Computed values

Q: What does r2SCAN give for the 99Ru Mössbauer spectrum of LaRu3Si2 (P6/mmm)?
A: The Ru IS vs. Ru metal is -0.42 mm/s, the signed quadrupole coupling constant (QCC) of Ru is 0.58 mm/s, the V$_{zz}$ at the Ru nucleus is 7.48 ×10²¹ V/m² and the η of the EFG at Ru is 0.82.

Q: What does r2SCAN give for LaIr$_2$GaGe (P4/nmm)?
A: The ε$_2$^inter(3 eV) is 15 and the ε$_2$^inter(5 eV) is 9.0.